DFT results

When ReNbS$_{3}$Se (P3m1) is calculated with rVV10 (remark: without LO-TO splitting), the highest zone-center phonon frequency is 384 cm⁻¹.

When Al$_{3}$GaN$_{3}$As (Cm) is calculated with SevenNet-0 (machine-learned potential) (remark: without LO-TO splitting), the highest zone-center phonon frequency is 580 cm⁻¹.

We ran r²SCAN on GaTlFr$_{2}$Cl$_{6}$ (Fm$\bar{3}$m) (remark: without LO-TO splitting) and found that its highest zone-center phonon frequency is 286 cm⁻¹.

When CoBa$_{2}$O$_{3}$ (Immm) is calculated with HSE (remark: without LO-TO splitting), the highest zone-center phonon frequency is 518 cm⁻¹.

We ran PET-OMat-S (machine-learned potential) on SrPt5 (P6/mmm) (remark: without LO-TO splitting) and found that its highest zone-center phonon frequency is 199 cm⁻¹.

When stannite-type HgCu$_{2}$GeTe$_{4}$ is calculated with PET-OMAD-S (machine-learned potential) (remark: without LO-TO splitting), the highest zone-center phonon frequency is 216 cm⁻¹.

We ran GGA-PBEsol on cubic TiCaO$_{3}$ (Pm$\bar{3}$m) (remark: without LO-TO splitting) and found that its highest zone-center phonon frequency is 589 cm⁻¹.

When VNbTa$_{10}$ (C2/m) is calculated with GGA-PBEsol (remark: without LO-TO splitting), the highest zone-center phonon frequency is 201 cm⁻¹.

When γ′-Ni3Al (Pm-3m) (+3.6% biaxial strain in the (110) plane) is calculated with HSE (remark: without LO-TO splitting), the highest zone-center phonon frequency is 327 cm⁻¹.

We ran DFT-LDA on InAsS (P2$_{1}$/m) (+2.4% [100] uniaxial strain) (remark: without LO-TO splitting) and found that its highest zone-center phonon frequency is 287 cm⁻¹.

When Ga$_{2}$Au$_{2}$ScCa (P$\bar{3}$m1) (cell parameters taken from SrScAu$_{2}$Ga$_{2}$) is calculated with PET-OMAD-S (machine-learned potential) (remark: without LO-TO splitting), the highest zone-center phonon frequency is 206 cm⁻¹.

We ran GGA-PBEsol on GaSnSr$_{2}$Si (Pm) (remark: without LO-TO splitting) and found that its highest zone-center phonon frequency is 340 cm⁻¹.

When ScCsO$_{2}$ (P6$_{3}$/mmc) is calculated with HSE (remark: without LO-TO splitting), the highest zone-center phonon frequency is 584 cm⁻¹.

When GaIr$_{2}$Sc (Fm$\bar{3}$m) (+2% equibiaxial strain in (110)) is calculated with SevenNet-l3i5 (machine-learned potential) (remark: without LO-TO splitting), the highest zone-center phonon frequency is 228 cm⁻¹.

We ran vdW-DF3-opt1 on MoN (P63/mmc) (+1% uniaxial strain along [0001]) (remark: without LO-TO splitting) and found that its highest zone-center phonon frequency is 593 cm⁻¹.

When SnAl$_{2}$ZnAs$_{4}$ (I$\bar{4}$2m) is calculated with GGA-PBEsol (remark: without LO-TO splitting), the highest zone-center phonon frequency is 355 cm⁻¹.